Simulation summary

TiVCSi [R3m, no. 160] by PBEsol => enthalpy of formation -0.64 eV atom⁻¹
MgAg2SiS4 [I-4, no. 82] by SevenNet-0 (machine-learned potential) => enthalpy of formation -0.65 eV atom⁻¹
CaTiO3 [P4mm, no. 99] by WC (remark: doubtful: it includes the strain energy of another functional's geometry) => enthalpy of formation -3.21 eV atom⁻¹ [measured: CaTiO3 (Pnma): formation enthalpy -1660.6 kJ/mol, or -3.4422 eV/atom (298 K)]
NaLaHfNbO6 [F-43m] by PBE => enthalpy of formation -2.94 eV atom⁻¹
KLiH2S2 [P-4m2, no. 115] by PBEsol => enthalpy of formation -0.65 eV atom⁻¹
ordered Ta0.5Nb0.5S2 [P-3m1, no. 164] by PBE+D3(BJ) => enthalpy of formation -1.16 eV atom⁻¹
Re13FeB6 [P3m1, no. 156] by PBE => enthalpy of formation -0.22 eV atom⁻¹
KBaFe4As4 [Cmmm, no. 65] by PBE => enthalpy of formation -0.43 eV atom⁻¹